Simulation summary

Calculations on an In atom (bonded to 6 O; to 5 O without the defect; 2.49 Å from the defect) at an O vacancy (charge +2; the missing O was bonded to 2 In and 2 Ga; nearest metals Ga at 2.0 Å, Ga at 2.3 Å, In at 2.5 Å, In at 2.5 Å and Ga at 3.0 Å) in a-InGaZnO4 cooled at a rate of 3 × 10¹² K/s with LAK on r²SCAN geometries (remark: such values missed their lab check, which had only other elements; a learned potential made the glass) yield a ¹¹⁵In C_Q of -218 MHz.